hybrid DFT (HSE06) predicts that a (010)-oriented surface of monoclinic Pb4SnSe4Te (Cm) (8.7 Å thick layer) has an average nearest-neighbor distance of 2.851 Å, a separation of the film's two opposite outermost atomic planes of 6.949 Å and a shortest interatomic distance d_min of 2.755 Å. DFT (r2SCAN) gives the (0001) surface of Ag3Zn3In (P63/m) (11.6 Å film) an average nearest-neighbor distance of 2.729 Å, a separation of the film's two opposite outermost atomic planes of 9.850 Å and a shortest interatomic distance d_min of 2.700 Å.